Compound	Symmetry	Functional	Result
tetragonal Ni4Y2Ge3P	P4mm, No. 99	r²SCAN	imaginary part of the interband dielectric function at 0.5 eV 46; imaginary part of the interband dielectric function at 0.75 eV 31; imaginary part of the interband dielectric function at 1 eV 22; imaginary part of the interband dielectric function at 1.25 eV 13; imaginary part of the interband dielectric function at 1.5 eV 10; imaginary part of the interband dielectric function at 2 eV 12
hexagonal Al3Au2PdHf3	P-62m, No. 189	r²SCAN	imaginary part of the interband dielectric function at 0.5 eV 20; imaginary part of the interband dielectric function at 0.75 eV 32; imaginary part of the interband dielectric function at 1 eV 32; imaginary part of the interband dielectric function at 1.25 eV 32; imaginary part of the interband dielectric function at 1.5 eV 32; imaginary part of the interband dielectric function at 2 eV 21
orthorhombic ZnAuPdMg	Pmmm, No. 47	r²SCAN	imaginary part of the interband dielectric function at 0.5 eV 63; imaginary part of the interband dielectric function at 0.75 eV 24; imaginary part of the interband dielectric function at 1 eV 12; imaginary part of the interband dielectric function at 1.25 eV 6.1; imaginary part of the interband dielectric function at 1.5 eV 4.0; imaginary part of the interband dielectric function at 2 eV 9.1
cubic Ru2TiSc	Fm-3m, No. 225	r²SCAN	imaginary part of the interband dielectric function at 0.5 eV 13; imaginary part of the interband dielectric function at 0.75 eV 16; imaginary part of the interband dielectric function at 1 eV 5.2; imaginary part of the interband dielectric function at 1.25 eV 3.7; imaginary part of the interband dielectric function at 1.5 eV 14; imaginary part of the interband dielectric function at 2 eV 26
rhombohedral AuRh2Si4	R-3m, No. 166	r²SCAN	imaginary part of the interband dielectric function at 0.5 eV 42; imaginary part of the interband dielectric function at 0.75 eV 30; imaginary part of the interband dielectric function at 1 eV 19; imaginary part of the interband dielectric function at 1.25 eV 14; imaginary part of the interband dielectric function at 1.5 eV 13; imaginary part of the interband dielectric function at 2 eV 9.0
D022 Ga3Nb	-	r²SCAN	imaginary part of the interband dielectric function at 3 eV 34; imaginary part of the interband dielectric function at 5 eV 18
orthorhombic CuPd6Ti2	Fmmm, No. 69	r²SCAN	imaginary part of the interband dielectric function at 3 eV 24; imaginary part of the interband dielectric function at 5 eV 7.0
LaAuIn5	P4/mmm	r²SCAN	imaginary part of the interband dielectric function at 3 eV 11; imaginary part of the interband dielectric function at 5 eV 5.0
Y2Pd4Au3	C2/m	r²SCAN	imaginary part of the interband dielectric function at 3 eV 13; imaginary part of the interband dielectric function at 5 eV 8.0
rhombohedral Ga4RhNi2Sr	R-3m, No. 166	r²SCAN	imaginary part of the interband dielectric function at 3 eV 7.6; imaginary part of the interband dielectric function at 5 eV 8.7
orthorhombic Al4Au3Ca2Ge2	Cmmm, No. 65	r²SCAN	imaginary part of the interband dielectric function at 3 eV 14; imaginary part of the interband dielectric function at 5 eV 6.1
tetragonal SnZn2La2	P4/mbm, No. 127	r²SCAN	imaginary part of the interband dielectric function at 3 eV 11; imaginary part of the interband dielectric function at 5 eV 6.4
tetragonal Al5TaMg2	I4/mmm, No. 139	r²SCAN	imaginary part of the interband dielectric function at 3 eV 25; imaginary part of the interband dielectric function at 5 eV 6.6
rhombohedral Ga4RhNi2La	R-3m, No. 166	r²SCAN	imaginary part of the interband dielectric function at 0.5 eV 38; imaginary part of the interband dielectric function at 0.75 eV 51; imaginary part of the interband dielectric function at 1 eV 41; imaginary part of the interband dielectric function at 1.25 eV 26; imaginary part of the interband dielectric function at 1.5 eV 18; imaginary part of the interband dielectric function at 2 eV 16
orthorhombic Sn4CuCa	Cmcm, No. 63	r²SCAN	imaginary part of the interband dielectric function at 3 eV 13; imaginary part of the interband dielectric function at 5 eV 4.8
Ba3In8Ge3	Immm	r²SCAN	imaginary part of the interband dielectric function at 0.5 eV 98; imaginary part of the interband dielectric function at 0.75 eV 65; imaginary part of the interband dielectric function at 1 eV 47; imaginary part of the interband dielectric function at 1.25 eV 36; imaginary part of the interband dielectric function at 1.5 eV 31; imaginary part of the interband dielectric function at 2 eV 24
orthorhombic PtPd6W	Amm2, No. 38	r²SCAN	imaginary part of the interband dielectric function at 3 eV 21; imaginary part of the interband dielectric function at 5 eV 6.4
monoclinic In3Se2S2	C2/m, No. 12	r²SCAN+rVV10	imaginary part of the interband dielectric function at 0.5 eV 8.7; imaginary part of the interband dielectric function at 0.75 eV 6.3; imaginary part of the interband dielectric function at 1 eV 5.4; imaginary part of the interband dielectric function at 1.25 eV 3.6; imaginary part of the interband dielectric function at 1.5 eV 2.6; imaginary part of the interband dielectric function at 2 eV 1.3
rhombohedral ZrKS2	R-3m, No. 166	r²SCAN	imaginary part of the interband dielectric function at 0.5 eV 0.01; imaginary part of the interband dielectric function at 0.75 eV 0.14; imaginary part of the interband dielectric function at 1 eV 0.36; imaginary part of the interband dielectric function at 1.25 eV 0.44; imaginary part of the interband dielectric function at 1.5 eV 0.39; imaginary part of the interband dielectric function at 2 eV 0.35
tetragonal SnPt6Sc	P4/mmm, No. 123	r²SCAN	imaginary part of the interband dielectric function at 0.5 eV 21; imaginary part of the interband dielectric function at 0.75 eV 22; imaginary part of the interband dielectric function at 1 eV 21; imaginary part of the interband dielectric function at 1.25 eV 30; imaginary part of the interband dielectric function at 1.5 eV 40; imaginary part of the interband dielectric function at 2 eV 27
ScTi2TaN4	P2/m	r²SCAN	imaginary part of the interband dielectric function at 0.5 eV 98; imaginary part of the interband dielectric function at 0.75 eV 26; imaginary part of the interband dielectric function at 1 eV 12; imaginary part of the interband dielectric function at 1.25 eV 6.6; imaginary part of the interband dielectric function at 1.5 eV 4.1; imaginary part of the interband dielectric function at 2 eV 2.6
hexagonal SnHf4AsN2	P-6m2, No. 187	r²SCAN	imaginary part of the interband dielectric function at 3 eV 15; imaginary part of the interband dielectric function at 5 eV 8.9
tetragonal In2Ca4N	I4_1/amd, No. 141	r²SCAN	imaginary part of the interband dielectric function at 0.5 eV 3.0; imaginary part of the interband dielectric function at 0.75 eV 5.0; imaginary part of the interband dielectric function at 1 eV 9.6; imaginary part of the interband dielectric function at 1.25 eV 16; imaginary part of the interband dielectric function at 1.5 eV 15; imaginary part of the interband dielectric function at 2 eV 18
hexagonal IrLi2Si3	P6_3/mmc, No. 194	r²SCAN	imaginary part of the interband dielectric function at 0.5 eV 24; imaginary part of the interband dielectric function at 0.75 eV 22; imaginary part of the interband dielectric function at 1 eV 10; imaginary part of the interband dielectric function at 1.25 eV 7.1; imaginary part of the interband dielectric function at 1.5 eV 5.1; imaginary part of the interband dielectric function at 2 eV 12